Simulation summary

InCl (Cmcm), neutral In vacancy, 24-atom cell, In-rich by PBEsol -> E_f 0.68 eV
GaAlAs2 (C222), neutral Cu interstitial, 24-atom cell, from the pure elements by PET-MAD-S 1.6 (machine-learned potential) -> E_f 1.37 eV
ZrSnS₂Se₂, neutral S on the Se site in a sheet, 36-atom simulation cell, with respect to the elemental phases by PBEsol (remark: doubtful: it includes the strain energy of another functional's geometry) -> E_f -0.20 eV
Mg₃P₂ (magnesium phosphide) (P3̄m1, no. 164), neutral interstitial O atom, 30-atom cell, Mg-rich growth conditions by r²SCAN (remark: doubtful) -> E_f -2.55 eV
wurtzite GaN, neutral interstitial Cu atom, 36-atom cell, Ga-rich growth conditions by PBE (remark: doubtful: it includes the strain energy of another functional's geometry) -> E_f 6.35 eV
GeSb₂Se₄ (R3m, no. 160), neutral Se on the Ge site, 28-atom simulation cell, with respect to the elemental phases by vdW-DF (remark: doubtful: it includes the strain energy of another functional's geometry) -> E_f 1.57 eV
B20 RhGe (P213), neutral Ge-on-Rh antisite, 32-atom cell, Rh-rich by TPSS (remark: doubtful: it includes the strain energy of another functional's geometry) -> E_f 3.88 eV
Th-Ni compound Th₂Ni₁₇ (P6₃/mmc, no. 194), neutral vacant Ni site (14-fold site), 38-atom cell, Th-rich growth conditions by PBEsol -> E_f 1.12 eV
rock-salt BaSe (Fm-3m), neutral H interstitial, 32-atom cell, Se-rich by PBE+D4 (remark: doubtful: it includes the strain energy of another functional's geometry) -> E_f 1.60 eV
ZrSn₃O₈ (zirconium tin oxide) (Immm, no. 71), neutral vacant O site (site 1 of 3), 24-atom simulation cell, with respect to the elemental phases by MS2 (remark: doubtful: it includes the strain energy of another functional's geometry) -> E_f 4.74 eV
Zn3S2Se (Cm), neutral Zn vacancy (site 5 of 6), 36-atom cell, from the pure elements by r²SCAN (remark: doubtful: it includes the strain energy of another functional's geometry) -> E_f 4.05 eV
CuCrS₂ (copper chromium sulfide) (R3m, no. 160), neutral Cu on the Cr site, 28-atom simulation cell, with respect to the elemental phases by r²SCAN (remark: doubtful: it includes the strain energy of another functional's geometry) -> E_f 2.37 eV
Hf₅CN₄ (R3̄m, no. 166), neutral interstitial O atom, 30-atom simulation cell, with respect to the elemental phases by SevenNet-0 (machine-learned potential) -> E_f -1.47 eV
Sb₄Se₃Te₃ (P1̄, no. 2), neutral vacant Sb site (next to 4 Se and 2 Te), 30-atom simulation cell, with respect to the elemental phases by PBE+D3(BJ) -> E_f 1.61 eV
P (Cmce, no. 64), neutral interstitial P, 24-atom simulation cell, with respect to the elemental phases by LDA (remark: doubtful: it includes the strain energy of another functional's geometry) -> E_f 2.10 eV
InAu₇O₄ (indium gold oxide) (C2/m, no. 12), neutral interstitial O, 36-atom simulation cell, with respect to the elemental phases by MACE-MPA-0 (machine-learned potential) -> E_f -1.74 eV
AlGaN₂ (aluminum gallium nitride) (Cm, no. 8), neutral vacant Ga site, 32-atom supercell at -1% equibiaxial strain parallel to (112̄0), pure elements as reservoirs by PET-OMat-S (machine-learned potential) -> E_f 7.36 eV
MgCd₄ZnS₆ (magnesium cadmium zinc sulfide) (P3m1, no. 156), neutral vacant S site (site 2 of 6), 36-atom simulation cell, with respect to the elemental phases by PBEsol -> E_f 2.52 eV
half-Heusler MnPtSb, neutral Sb on the Mn site, 24-atom simulation cell, with respect to the elemental phases by PBE -> E_f 0.79 eV
fluorite-type CoSi₂, neutral vacant Si site, 24-atom cell, Co-rich growth conditions by PBEsol -> E_f 1.98 eV
In2GaSbAs2 (P3m1), neutral As-on-Ga antisite, 24-atom cell, from the pure elements by PBE+D3(BJ) (remark: doubtful) -> E_f 1.41 eV
LiInTe₂ (lithium indium telluride) (P3m1, no. 156), neutral Li on the In site, 36-atom simulation cell, with respect to the elemental phases by PET-OMat-S (machine-learned potential) -> E_f 0.36 eV
Sr₂ScVO₆ (strontium scandium vanadium oxide) (I4/m, no. 87), neutral vacant O site (6-fold site), 30-atom simulation cell, with respect to the elemental phases by PBEsol -> E_f 4.02 eV
PbSi₃C₃Sn, neutral vacant C site (site 1 of 3) in a sheet, 32-atom simulation cell, with respect to the elemental phases by PBEsol -> E_f 2.27 eV